First-principles data

Nb-W-Ir-Pt compound NbWIrPt [#47] by r2SCAN meta-GGA => average Bader volume of Nb 12.0 Å^3, average Bader volume of W 14.3 Å^3, average Bader volume of Ir 17.8 Å^3, average Bader volume of Pt 17.8 Å^3
BiInS3 (bismuth indium sulfide) [#11] by r2SCAN+rVV10 => average Bader volume of Bi 22.1 Å^3, average Bader volume of In 15.2 Å^3, average Bader volume of S 28.9 Å^3
Rb-Pt-Cd compound Rb2Pt2Cd [#166] by r2SCAN+rVV10 => average Bader volume of Rb 58.0 Å^3, average Bader volume of Pt 28.8 Å^3, average Bader volume of Cd 23.6 Å^3
BaGa2I6 (barium gallium iodide) [#146] by r2SCAN+rVV10 => average Bader volume of Ba 30.2 Å^3, average Bader volume of Ga 17.8 Å^3, average Bader volume of I 53.1 Å^3